Computed values

r2SCAN meta-GGA predicts that Mg<sub>7</sub>Ir<sub>2</sub>Au<sub>2</sub> [P-1] has a theoretical E<sub>gap</sub> with SO coupling of 0.00 eV.

r2SCAN meta-GGA predicts that La4IrSn3 [Pmm2] has a theoretical E<sub>gap</sub> with SO coupling of 0.00 eV.

r2SCAN meta-GGA gives Fe3Ir [Fm-3m] a theoretical E<sub>gap</sub> with SO coupling of 0.00 eV.

r2SCAN meta-GGA gives SrAu<sub>3</sub>Al<sub>2</sub> [Pnma] a theoretical E<sub>gap</sub> with SO coupling of 0.00 eV.

r2SCAN meta-GGA gives PtAu4 [Cmmm] a theoretical E<sub>gap</sub> with SO coupling of 0.00 eV.

r2SCAN meta-GGA gives HfPdCuSi<sub>2</sub> [I-4m2] a theoretical E<sub>gap</sub> with SO coupling of 0.00 eV.

r2SCAN meta-GGA predicts that TiTa<sub>4</sub>W<sub>5</sub> [P4/mmm] has a theoretical E<sub>gap</sub> with SO coupling of 0.00 eV.

HSE06 hybrid DFT predicts that CsKHg<sub>2</sub>Sb<sub>2</sub> [P-3m1] has a theoretical E<sub>gap</sub> with SO coupling of 0.27 eV.